DFT-PBEsol predicts that GeSi2O6 in C222, no. 21 (remark: doubtful: it includes the strain energy of another functional's geometry) has a formation energy of -2.5 eV/atom. DFT-PBEsol predicts that an isolated sheet of BiSbI6 has a formation energy of -0.6 eV/atom.